Calculated properties

Calculations on a Cl atom occupying a S lattice site in sphalerite (ZnS) with HSE06 (remark: further charges may be stable) yield a transition level above valence band (+1/0) of 3.33 eV and a transition level below conduction band (+1/0) of 0.04 eV. When ZnS (phase not stated) is measured, the defect level below the conduction band is 100 meV (for Cl, donor, anion site) and the defect level below the conduction band is 0.1 eV (for Cl, donor, Cl on S site).

Calculations on MgO with r2SCAN yield an energy above hull of 0.0 meV/atom, a cohesive energy of 5.25 eV/atom and a density of 3.60 g/cm³. When it is measured, the cohesive energy is 5.17 eV per atom (cubic, atomization enthalpy at 298 K, thermochemical cycle) and the density is 3.6 g/cm³ (periclase, cubic).

Calculations on an O atom occupying a Cl lattice site in LiNb₆Cl₁₉ (space group Pmma) (Wyckoff position 4j (0.05, 0.5, 0.34)) with r2SCAN+rVV10 with HSE06 band edges yield a zero phonon line (hole capture at charge -1) of 1.12 eV, a relaxation energy (hole capture at charge -1) of 0.30 eV, a mean phonon energy (hole capture at charge -1) of 39 meV, a lower bound on the Huang Rhys factor (hole capture at charge -1) of 7.7, a classical barrier to nonradiative capture (hole capture at charge -1) of 0.56 eV and an emission peak if radiative (hole capture at charge -1) of 0.82 eV.

Calculations on a Te antisite on the Zn site in ordered ZnTe₀.₅Se₀.₅ (space group P4̄m2) with r2SCAN+rVV10 with HSE06 band edges yield a unpaired electrons (charge +2) of 0.00, a unpaired electrons (charge +1) of 1, a unpaired electrons (charge 0) of 0.00, a unpaired electrons (charge -1) of 1 and a unpaired electrons (charge -2) of 0.00.

With r2SCAN, we obtain for a (101̄1) slab of Ti₈Al₄CN₃ (space group P3̄m1) (Ti termination above Al, Ti, C, Ti, Al, N and Ti and, on the other side, Al termination above Ti, Ti, Al, N and Ti) a mean surface energy of 2.02 J/m² and a mean tensile surface stress averaged over directions of 1.7 N/m.

With r2SCAN, we obtain for a (011̄) slab of BaSi₇P₁₀ (space group P1) (P termination above Si, from the bulk band edges) an electron affinity of 4.8 eV.

Calculations on a Hf vacancy defect in ferroelectric orthorhombic HfO₂ with HSE06 (remark: v_Hf(0) can rearrange into a lower defect; the host may rearrange around v_Hf(0); v_Hf can rearrange into a lower defect) yield a net spin moment (charge 0) of 0 μB.

With r2SCAN with HSE06 band edges, we obtain for a F atom occupying a S lattice site in Ag₂B₂SeS₃ (space group C2) (Wyck. 4c, x/a = 0.26, y/b = 0.22, z/c = 0.35) a transition level above valence band (+1/0) of 1.49 eV, a transition level below conduction band (+1/0) of 1.26 eV, a transition level above valence band (0/-1) of 2.35 eV and a transition level below conduction band (0/-1) of 0.39 eV.

Calculations on a (110) slab of Mn₅Ge (space group Cmmm) (Mn termination above Mn and Ge) with r2SCAN yield a work function of 3.6 eV.

With r2SCAN, we obtain for a (100) slab of wurtzite-derived Mg₂PN₃ (Mg termination above N) an empty surface states below conduction bottom of 1.59 eV and a tensile surface stress averaged over directions of 2.0 N/m.

Calculations on a C atom occupying an O lattice site in Ba₃Ti₂O₇ (space group Fmm2) (atomic position 16e: 0.24, 0.09, 0.27) with r2SCAN with HSE06 band edges yield a transition level above valence band (-1/-2) of 2.81 eV and a transition level below conduction band (-1/-2) of 1.06 eV.

Calculations on the (In_Y + Y_In) defect complex in antiperovskite Y₃InC (charge: 0) with r2SCAN yield an energy to exchange two nearby atoms of 5.93 eV.